DFT results

PBEsol+DMFT gives V2FeCoPtNi3 (Imm2) a largest lasting moment of a d shell in the paramagnet of 2.368 μB and a largest instantaneous moment of a d shell of 2.651 μB.
vdW-DF-cx predicts that a sheet of Ni5GaSe2 (I4/mmm) (1 layer) has a work function of 4.66 eV.
SevenNet-l3i5 (machine-learned potential) gives TiMo3N4 (titanium molybdenum nitride) (P3m1) a shear modulus (Hill average) of 95.70 GPa, a Young's modulus (Hill average) of 258.8 GPa, an elastic constant C11 of 415.9 GPa, an elastic constant C12 of 226.6 GPa, an elastic constant C13 of 187.0 GPa and an elastic constant C33 of 609.6 GPa.
r²SCAN predicts that WMoC (P-3m1) has a density of states within about 0.2 eV of the Fermi level of 0.462 states/eV per atom.
PBEsol gives an In_Ag^{×} center in AgIn2 intermetallic (Fm-3m) (24-atom cell) (remark: doubtful) a density of states within about 0.4 eV of the Fermi level of 0.381 states/eV per atom.
r²SCAN+rVV10 gives RbCrCl3 (rubidium chromium chloride) (C2/c) (remark: not the ground state) an energy of formation of -1.83 eV per atom.
r²SCAN predicts that a (10-11) slab of RuRh4 intermetallic (R-3m) (4.6 Å film) has a calculated band gap of 0.00 eV.
rVV10 predicts that Pt substituting for As (6-fold site) in α-As2Te3 (C2/m) (1 in 12) has a substitution energy of -0.44 eV.
HSE06 predicts that a (0 1 0) slab of Ga4BNP4 (Cm) (5.4 Å film) has a surface energy of 0.78 J/m².
revTPSS gives Sc2AsPO8 (Amm2) (remark: doubtful: it includes the strain energy of another functional's geometry) an energy of mixing from ScPO4 and ScAsO4 in the Cmcm structure of 6.963 meV/atom.
LDA predicts that a Sb_Sn center in ordered Sn0.2Ge0.8 (C2/m) (1 in 6) (remark: doubtful: it includes the strain energy of another functional's geometry) has a substitution energy of 0.31 eV.
HSE06+D3 gives a nanosheet of CuAlTe2 (copper aluminum telluride) (Pm) (2 layers) (remark: doubtful) a calculated smallest direct gap of 1.688 eV. Experiment gives bulk CuAlTe2 (chalcopyrite, I-42d) a band gap of 2.06 eV (300 K).
PBEsol gives the (010) surface of Mn2Co3Al (Cmmm) (11.9 Å film) a calculated band gap of 0.00 eV.
optB88-vdW gives Cl substituting for S in PdSeS (P3m1) (1 in 9) a density of states within about 0.4 eV of the Fermi level of 0.400 states/eV per atom.
HSE06 predicts that ZrPtNi2Pd2 intermetallic (Imm2) has a transverse speed of sound in a polycrystal of 2.605 km/s and an elastic Debye temperature of 357.4 K.
PBEsol predicts that a Pd_Cu center (14-fold site) in Ir3CoCu2Al6 intermetallic (Pmm2) (1 in 8) has a density of states within about 0.4 eV of the Fermi level of 0.372 states/eV per atom, a spin polarisation near the Fermi level of -3.74 %, a net spin moment of the cell of 1.614 μB and a largest spin moment on one atom of 0.405 μB.